Calculated properties

We ran WC on hexagonal FeSe [P6₃/mmc, no. 194] (under an applied pressure of 3 GPa) and found that its near-Fermi-level density of states (DOS, window half-width ≈ 0.2 eV) is 1.040 states/eV per atom, its average Fermi velocity is 3.139 10⁵ m/s, its degree of spin polarisation around E_F is -43.96 % and its highest spin magnetic moment among all atomic sites is 2.425 Bohr magnetons. We ran PET-OMat-S (machine-learned potential) on monoclinic ordered Mg₀.₂₅Zn₀.₇₅S₀.₅Se₀.₅ [Pm, no. 6] and found that its V/N is 22.6 Å³/atom. We ran r²SCAN on orthorhombic HgGa₂S₄ [Ama2, no. 40] ((001)-plane biaxial strain: +1.2%) and found that its distance from S to its farthest first-shell neighbor is 2.558 Å and its strain perpendicular to the (001) plane is -1.406 %. When rhombohedral MgZn₆O₇ [R3m, no. 160] ((0001)-plane biaxial strain: +3%) is calculated with rigid-ion Morse (force field), the ΔE vs. the undeformed cell is 15.80 meV atom⁻¹ and the mean in-plane normal stress in the tension-positive convention is 7.005 GPa.